Simulation summary

Rb₂CoF₄ [I4/mmm] | HSE06 | largest single-site spin moment (m_max) 2.776 μ_B
MoAl₁₂ [Im-3], Ti dopant on an Al site, 8.33% Ti | r2SCAN+SOC | DOS near EF (about ±0.4 eV) 0.459 states/eV per atom
Sr2CN2F2 [P-3m1], (11-20) surface, 6.0 Å film | optB88-vdW (remark: doubtful: it includes the strain energy of another functional's geometry) | E_surf 0.76 J/m2
LaFe₅Al₇ [C2], Au dopant on a Fe site (next to 7 Al and 3 Fe), 1 in 10 | r2SCAN | DOS near EF (about ±0.4 eV) 0.472 states/eV per atom | spin polarization P close to the Fermi level -33.65 % | net spin magnetic moment per cell 20.38 μ_B | largest single-site spin moment (m_max) 2.812 μ_B
BaGaAlSeS3 [Aem2] | r2SCAN | average distance between Se and its 2 nearest neighbours 2.405 Å
RbVN2 [Fd-3m] | r2SCAN | lattice parameter along the a axis 8.242 Å
(110)-oriented HfZrMoZn surface [P4mm], 11.9 Å film | r2SCAN+SOC | work function Φ 4.31 eV
Ti₃Ta₂NbRu₆ [P4mm] | r2SCAN+rVV10 | DOS near EF (about ±0.4 eV) 0.987 states/eV per atom
(010)-oriented K₂HOBr surface [P2₁/m], 6.3 Å film | HISS | theoretical bandgap energy 5.04 eV
Hf₃Pt₂PdZnIn₂, (010) thin film, about 13 Å thick ({10-10} on the underlying hexagonal axes), with Cd for the outermost In | vdW-DF-cx | theoretical bandgap energy 0.00 eV
ordered BaMgAgAl₀.₂₅Ga₀.₇₅ [R3m] | PET-OMAD-S (machine-learned potential) | Voigt–Reuss–Hill shear modulus 14.15 GPa | Hill Young's modulus EH 37.13 GPa | C11 73.46 GPa | C12 28.62 GPa | C13 15.25 GPa | C33 44.46 GPa
(11-20)-oriented YTlSSe surface [P6₃mc], 6.0 Å film | PBEsol | electron affinity 2.90 eV
Cu₂CdGeSTe₃ [Cm] | r2SCAN | cell volume per atom 26.2 Å³ per atom
CaMg6Y [P4/mmm], Li substituting for Mg (site 1 of 2), 1 in 24 | r2SCAN | lattice parameter along the a axis 6.705 Å | c 4.647 Å | ⟨d⟩ from the doped site to its 12 NNs 3.333 Å | relative change in mean atomic volume 0.014 %
Ta4NbW3Ir2 [Amm2] | PBEsol (remark: doubtful: it relaxed to a cell whose proportions differ from the given one's by over 8%) | DOS near EF (about ±0.4 eV) 0.683 states/eV per atom | ω_max(Γ) of the simulation cell 245.8 cm⁻¹ | mixing enthalpy with respect to I4/mmm Ta₂W₂Ir and I4/mmm Ta₂Nb₂Ir -21.21 meV per atom
TbNi2Ge2 [I4/mmm], (100) surface, 4.0 Å film | PBEsol | net magnetic moment μ 1.19 μ_B/atom
Sr₂Pt₃AgSb₄ [C222], Ba dopant on a Sr site, 1 in 6 | OFR2 (remark: doubtful: it includes the strain energy of another functional's geometry) | substitution energy E_sub -0.28 eV
Y₃PdIn₂Al₃ [P31m], neutral B at an interstitial site, 27-atom cell, from the pure elements | vdW-DF3-opt2 (remark: doubtful: it includes the strain energy of another functional's geometry) | formation energy 1.30 eV
AsS [C2/m] | r2SCAN+D3(BJ) (remark: doubtful: it relaxed to a cell whose proportions differ from the given one's by over 8%) | DOS near EF (about ±0.4 eV) 0.039 states/eV per atom
Ba₄ScNb₃O₁₂ [Im-3m], neutral B at an interstitial site, 40-atom cell | r2SCAN | largest displacement magnitude among host-lattice atoms 0.793 Å
ordered Hf₀.₂₅Zr₀.₇₅P [P3m1], neutral vacant P site (site 2 of 4), 32-atom cell, from the pure elements | AM05 (remark: doubtful: it includes the strain energy of another functional's geometry) | formation energy 3.86 eV
Sn₂PtS₆ [C2/m], free-standing 2D crystal, 2 layers | HSE06@PBE | electron affinity 4.61 eV
ordered Sn₀.₃Ge₀.₁Si₀.₆ [Cm], neutral vacant Si site (site 6 of 6), 30-atom cell | r2SCAN | average nearest-neighbor outward relaxation at the defect site -0.337 Å | largest displacement magnitude among host-lattice atoms 0.452 Å
(111)-oriented Mn₃Pt surface [Pm-3m], 6.2 Å film | HSE06 (remark: doubtful) | net magnetic moment μ 3.12 μ_B/atom